Calculated properties

1. monoclinic ZrO2 in P21/c, S on O's site, charge +2, on the O site with 3 Zr at 2.05 to 2.16 Å: DFT-r2SCAN (remark: such values missed their lab check) defect-induced change in the 1s binding energy of one oxygen atom 4.3 Å from the center of the defect (initial-state model, relative to the perfect crystal) 0.52 eV, defect-induced change in the 1s binding energy of one oxygen atom 4.6 Å from the center of the defect (initial-state model, relative to the perfect crystal) 0.52 eV
2. α-quartz silicon dioxide, Ge$_\text{Si}$-F$_\text{O}$ complex, charge -1: DFT-r2SCAN (remark: such values missed their lab check) O 1s binding energy shift from the defect-free crystal in the initial-state approximation, for one atom 3.4 Å from the defect centre (lower value of 2 site types at this distance) -0.82 eV, O 1s BE(defective) − BE(pristine), initial state only, single atom, higher-valued of 2 kinds of site at 3.4 Å from the defect centre -0.75 eV, defect-induced change in the 1s binding energy of one oxygen atom 3.5 Å from the center of the defect (initial-state model, relative to the perfect crystal) -0.90 eV, defect-induced change in the 1s binding energy of one oxygen atom 4.1 Å from the center of the defect (initial-state model, relative to the perfect crystal) -0.75 eV